DFT results

Formula, Symmetry, Case, experiment, Method, Result
NbAs, No. 62, -, "NbAs (tetragonal, I41md): density 7.93 g/cm³", r²SCAN, mass density 7.715 g/cm^3; mean distance to the closest neighbouring atom 2.573 angstrom; cell parameter a 6.298 angstrom; lattice parameter b 3.538 angstrom; unit-cell parameter c 6.484 angstrom; avg. NN distance at the Nb site (6 neighbors) 2.674 angstrom
Pt4TaS7Se3, No. 156, -, -, r²SCAN+D3(BJ), mass density 7.963 g/cm^3; mean distance to the closest neighbouring atom 2.432 angstrom; cell parameter a 3.559 angstrom; unit-cell parameter c 27.05 angstrom; avg. NN distance at the Pt site (6 neighbors) 2.412 angstrom
PtBa3O4, No. 167, -, -, r²SCAN, mass density 7.310 g/cm^3; mean distance to the closest neighbouring atom 2.346 angstrom; cell parameter a 7.984 angstrom; unit-cell parameter c 16.57 angstrom; avg. NN distance at the Pt site (3 neighbors) 2.008 angstrom
HfPtS3Te, P3m1, -, -, r²SCAN+rVV10, mass density 7.215 g/cm^3; mean distance to the closest neighbouring atom 2.530 angstrom; cell parameter a 3.696 angstrom; unit-cell parameter c 11.62 angstrom; avg. NN distance at the Hf site (6 neighbors) 2.554 angstrom
BiIn, No. 225, -, -, r²SCAN, mass density 8.762 g/cm^3; mean distance to the closest neighbouring atom 3.131 angstrom; cell parameter a 6.261 angstrom; avg. NN distance at the Bi site (6 neighbors) 3.131 angstrom
CeOF, No. 194, -, -, GGA-PBEsol, mass density 7.448 g/cm^3; mean distance to the closest neighbouring atom 2.409 angstrom; cell parameter a 3.923 angstrom; unit-cell parameter c 5.860 angstrom; avg. NN distance at the O site (12 neighbors) 2.697 angstrom
GaIn3TeSe3, No. 6, Pm atomic arrangement with 33% mixed pairs, -, rev-vdW-DF2, mass density 5.366 g/cm^3; mean distance to the closest neighbouring atom 2.658 angstrom; cell parameter a 7.026 angstrom; lattice parameter b 4.078 angstrom; unit-cell parameter c 16.94 angstrom; cell angle beta (conventional cell) 96.95 deg
CO2, No. 167, -, "CO2 (solid, Pa-3): density 1.565 g/cm³ (193 K)", r²SCAN+rVV10, mass density 1.810 g/cm^3; mean distance to the closest neighbouring atom 1.161 angstrom; min. NN distance for C 1.160 angstrom
Ta2WS2Se4, P3m1, -, -, r²SCAN+D3(BJ), mass density 8.031 g/cm^3; mean distance to the closest neighbouring atom 2.531 angstrom; cell parameter a 3.353 angstrom; unit-cell parameter c 19.66 angstrom; avg. NN distance at the W site (6 neighbors) 2.451 angstrom
AuAgPt3, No. 1, -, -, r²SCAN, mass density 18.46 g/cm^3; mean distance to the closest neighbouring atom 2.795 angstrom; cell parameter a 4.848 angstrom; lattice parameter b 4.848 angstrom; unit-cell parameter c 11.92 angstrom
In4CrMgSe8, No. 160, -, -, GGA-PBEsol, mass density 5.501 g/cm^3; mean distance to the closest neighbouring atom 2.612 angstrom; cell parameter a 7.961 angstrom; unit-cell parameter c 19.26 angstrom; avg. NN distance at the Cr site (6 neighbors) 2.570 angstrom
Ga5Ba5Si, No. 187, -, -, r²SCAN, mass density 5.330 g/cm^3; mean distance to the closest neighbouring atom 3.096 angstrom; cell parameter a 5.992 angstrom; unit-cell parameter c 10.65 angstrom; avg. NN distance at the Si site (5 neighbors) 3.461 angstrom
Zn4SeSTe2, Fmm2, -, -, HSE, mass density 5.197 g/cm^3; mean distance to the closest neighbouring atom 2.467 angstrom
InLaNa2Se4, No. 10, -, -, GGA-PBEsol, mass density 4.941 g/cm^3; mean distance to the closest neighbouring atom 2.887 angstrom; cell parameter a 7.138 angstrom; lattice parameter b 4.148 angstrom; unit-cell parameter c 7.398 angstrom; cell angle beta (conventional cell) 109.2 deg
Mo2HfS8, No. 164, -, -, r²SCAN+D3(BJ), mass density 3.804 g/cm^3; mean distance to the closest neighbouring atom 2.196 angstrom; cell parameter a 7.170 angstrom; unit-cell parameter c 6.146 angstrom; avg. NN distance at the Hf site (6 neighbors) 2.496 angstrom
U2RhTl8, P4/mmm, -, -, GGA-PBEsol, mass density 12.99 g/cm^3; mean distance to the closest neighbouring atom 2.922 angstrom; cell parameter a 5.498 angstrom; unit-cell parameter c 9.361 angstrom; average distance from the Tl site to the atoms in its nearest-neighbour shell 3.183 angstrom
Sn3Si4C5, P3m1, -, -, r²SCAN, mass density 4.688 g/cm^3; mean distance to the closest neighbouring atom 1.961 angstrom; cell parameter a 3.285 angstrom; unit-cell parameter c 20.03 angstrom; average distance from the Sn site to the atoms in its nearest-neighbour shell 2.872 angstrom
Au2RuO5, No. 107, -, -, r²SCAN+D3(BJ), mass density 8.300 g/cm^3; mean distance to the closest neighbouring atom 1.896 angstrom; cell parameter a 6.012 angstrom; unit-cell parameter c 6.365 angstrom; avg. NN distance at the Au site (4 neighbors) 2.161 angstrom
CoIrCeSi2, No. 22, -, -, GGA-PBEsol, mass density 9.493 g/cm^3; mean distance to the closest neighbouring atom 2.451 angstrom; cell parameter a 5.608 angstrom; lattice parameter b 9.871 angstrom; unit-cell parameter c 16.97 angstrom
MgAg2SiS2Se2, No. 5, -, -, r²SCAN, mass density 4.377 g/cm^3; mean distance to the closest neighbouring atom 2.315 angstrom; cell parameter a 13.08 angstrom; lattice parameter b 5.593 angstrom; unit-cell parameter c 5.608 angstrom; cell angle beta (conventional cell) 115.0 deg
Pd5Os4, No. 139, -, -, r²SCAN, mass density 16.42 g/cm^3; mean distance to the closest neighbouring atom 2.627 angstrom; cell parameter a 8.268 angstrom; unit-cell parameter c 3.825 angstrom; avg. NN distance at the Pd site (12 neighbors) 2.765 angstrom
CrFe3, P4/mmm, -, -, GGA-PBEsol, mass density 8.336 g/cm^3; mean distance to the closest neighbouring atom 2.421 angstrom; cell parameter a 2.789 angstrom; unit-cell parameter c 5.623 angstrom; min. NN distance for Fe 2.420 angstrom
Ru4PtCu3Al8, Amm2, -, -, r²SCAN, mass density 7.873 g/cm^3; mean distance to the closest neighbouring atom 2.544 angstrom; cell parameter a 3.038 angstrom; lattice parameter b 5.918 angstrom; unit-cell parameter c 23.60 angstrom; avg. NN distance at the Pt site (8 neighbors) 2.631 angstrom
Sn4CdS4Te, I4/m, -, -, r²SCAN, mass density 5.372 g/cm^3; mean distance to the closest neighbouring atom 2.649 angstrom; cell parameter a 9.424 angstrom; unit-cell parameter c 5.869 angstrom; avg. NN distance at the Sn site (6 neighbors) 3.013 angstrom
AuS, No. 225, -, -, r²SCAN+D3(BJ), mass density 10.82 g/cm^3; mean distance to the closest neighbouring atom 2.600 angstrom; cell parameter a 5.200 angstrom; min. NN distance for Au 2.600 angstrom
PdNiPt10, No. 10, -, -, GGA-PBEsol, mass density 19.73 g/cm^3; mean distance to the closest neighbouring atom 2.671 angstrom
SnCd2GeP4, No. 40, -, -, r²SCAN, mass density 4.606 g/cm^3; mean distance to the closest neighbouring atom 2.417 angstrom; cell parameter a 8.237 angstrom; lattice parameter b 8.231 angstrom; unit-cell parameter c 11.49 angstrom; avg. NN distance at the P site (4 neighbors) 2.511 angstrom
InCuAu4, No. 216, -, -, GGA-PBEsol, mass density 14.41 g/cm^3; mean distance to the closest neighbouring atom 2.851 angstrom; cell parameter a 7.636 angstrom; avg. NN distance at the Au site (6 neighbors) 2.700 angstrom
BaIrPb, P4/nmm, -, -, r²SCAN, mass density 10.03 g/cm^3; mean distance to the closest neighbouring atom 2.986 angstrom; cell parameter a 4.665 angstrom; unit-cell parameter c 8.167 angstrom; avg. NN distance at the Pb site (4 neighbors) 2.778 angstrom
SnAuCu2, No. 123, -, -, r²SCAN, mass density 11.70 g/cm^3; mean distance to the closest neighbouring atom 2.779 angstrom; cell parameter a 4.079 angstrom; unit-cell parameter c 3.777 angstrom; avg. NN distance at the Au site (12 neighbors) 2.814 angstrom
CoPtZrHf, No. 216, -, -, r²SCAN, mass density 12.41 g/cm^3; mean distance to the closest neighbouring atom 2.834 angstrom; cell parameter a 6.545 angstrom; avg. NN distance at the Pt site (8 neighbors) 2.834 angstrom
In3AlN3As, No. 6, -, -, r²SCAN+rVV10, mass density 6.128 g/cm^3; mean distance to the closest neighbouring atom 2.106 angstrom; cell parameter a 5.850 angstrom; lattice parameter b 3.504 angstrom; unit-cell parameter c 6.469 angstrom; cell angle beta (conventional cell) 93.47 deg